Ti-Nb-Mo compound Ti5Nb5Mo2 (space group C2/m), vanadium substitutional on niobium (next to 2 Mo, 4 Nb and 8 Ti), 6.67% V | BLYP | DOS within ~0.4 eV of E_F 1.463 states/eV per atom
NiB (space group I41/amd) | DFT (PBEsol) | DOS within ~0.2 eV of E_F 0.576 states/eV per atom